DFT results

When a (11-20) slab of S1 Se1 Tl1 Y1 (P6₃mc, hexagonal) (4.0 Å thin film) is calculated with SevenNet-0 (machine-learned potential), the surface energy is 0.40 J/m2. When substitutional Al on the Fe site (Al_{Fe}) in Co1 Fe1 (P-6m2, hexagonal) (1 in every 18 substituted) is calculated with r²SCAN+rVV10, the substitution energy is -0.66 eV. We ran HSE06 hybrid DFT on a neutral Ir-on-Na antisite in NaRaIrH6 (F-43m) (36-atom cell, from the pure elements) (remark: doubtful: it includes the strain energy of another functional's geometry) and found that its defect formation energy is 6.33 eV. When a neutral Nb vacancy (V_{Nb}) in Ba3 K1 Nb4 O12 (P4/mmm, tetragonal) (supercell size: 40 atoms) is calculated with vdW-DF-cx, the density of states within about 0.4 eV of the Fermi level is 0.103 states/eV per atom. We ran HSE06 hybrid DFT on a (010) slab of Cu1 Pd4 Sn1 (C2/m, monoclinic) (8.6 Å thin film) and found that its calculated band gap is 0.00 eV. We ran PET-MAD-S 1.6 (machine-learned potential) on Hf3TiP5 (Cm) and found that its volume is 18.6 Å³/atom. When a (010) slab of ordered Mg₀.₅Cd₀.₅Te (C2/m, monoclinic) (8.4 Å thin film) is calculated with DFT-LDA, the ionization energy is 4.77 eV. We ran r²SCAN+SOC on a (010) slab of Ir1 Te5 (C2/m, monoclinic) (4.1 Å thin film) and found that its work function is 4.41 eV. When a neutral H interstitial in Nb2MoAl3N6 (P3m1) (48-atom cell) is calculated with r2SCAN meta-GGA (remark: doubtful: the cells may differ in a second way, such as a distortion that only some of them made, so their differences needn't come from the stated change), the largest shift of a host atom is 0.189 Å. We ran DFT (PBEsol) on a (010) slab of N3 Ti2 V1 (P2₁/m, monoclinic) (5.9 Å thin film) and found that its calculated band gap is 0.00 eV. When a (110) slab of Ag1 Mg2 Y1 (F-43m, cubic) (9.9 Å thin film) is calculated with HSEsol+SOC (remark: doubtful: it includes the strain energy of another functional's geometry), the surface energy is 0.99 J/m2. We ran r²SCAN+SOC on substitutional Zr on the Hf site (Zr_{Hf}) in Hf1 In1 Mg2 (P4/mmm, tetragonal) (1 in every 8 substituted) (remark: doubtful: it includes the strain energy of another functional's geometry) and found that its substitution energy is -0.53 eV.